N migration along the fcc Rh Σ11 (113)[1-10] symmetric tilt GB | DFT-PBEsol (remark: the same calculation in r2SCAN missed its lab check) | activation energy for migration of interstitial N along [1-10]: 1.02 eV | activation energy for migration of interstitial N along [33-2]: 1.10 eV
N diffusion in bulk hcp Ru | RPBE (remark: the same calculation in r2SCAN missed its lab check) | migration barrier of the interstitial N: 0.88 eV
N bulk diffusion in Mo (bcc) | DFT-PBEsol (remark: the same calculation in r2SCAN missed its lab check) | migration barrier of the interstitial N: 0.79 eV
N hopping along the Rh/TiN coincidence interface (Rh(111) ∥ TiN(111), Ti-terminated), 16:13 surface unit cells, twist angle 13.9°, in-plane strain in TiN of -0.4% and -0.4% | DFT-PBEsol (remark: the same calculation in r2SCAN missed its lab check; an idealized interface) | activation energy for migration of interstitial N along [-101]: 2.11 eV | activation energy for migration of interstitial N along [1-21]: 2.11 eV